Crystal & System & Functional & Remark & Result \\
\hline
HCOO(ad) on a Mo(110) slab preloaded with 2.3 C5H4Et groups per nm² & slab cell with a surface area of 1.75 nm² & RPBE//rev-vdW-DF2 & the same calculation in rev-vdW-DF2 missed its lab check on clean surfaces; the clean surface's cell may differ in width & coverage-induced change in adsorption energy from the clean surface (positive if weaker) 0.48 eV \\
a-SiO2 (1.4 free OH nm⁻²) & etch step (*O)3Si(OH) + HF(g) + NH3(g) → (*O)2SiF(OH) + *OH + NH3(g) (HF breaking the Si-O back bond, with NH3 as the proton's relay), Si center with Si-O distances of 1.62, 1.63, 1.65 and 1.66 Å before reaction, 1.66 Å bond cleaved, 1.45 nm² simulation cell & HSE06-D3(BJ)//r2SCAN+rVV10 & one patch of a glass that a learned potential made; one site of one small amorphous model; the saddle covers only a later part of the step; the saddle may be that of another motion; the surface is metastable, as it has a lower form & calculated thin-slab band gap including surface states at the transition state 6.21 eV \\
uncharged 180° domain wall in an NbOI2-type monolayer of NbOClBr (Cl and Br on alternate bridges, with the metals paired across Cl) & started within a pair of chains, two walls per 4 cells & GGA-PBEsol & not checked against measurements; the wall may be at a saddle, and functionals differ widely & domain wall formation energy (< 0 when stripe domains are lower in energy) 1.00 meV/Å; maximum-slope wall width between rows 3.1 Å; maximum polar displacement between domain walls normalized to the single-domain value 1 \\
rock-salt MgO & nickel substitutional on magnesium, ground-state structure at each charge state q & DD-r2SCAN & the supercell may bias an open shell's anisotropy; not checked against measurements & lowest of the three principal elastic dipole components, charge +1, Fermi level pinned to the VBM (positive = lattice dilation) -3.6 eV; intermediate principal component of the defect elastic dipole in charge state +1, Fermi energy at the valence-band maximum, positive for a defect that expands the host -3.6 eV; largest principal elastic dipole component, q = +1, Fermi level referenced to and set at the VBM (positive sign for lattice dilation) 0.7 eV \\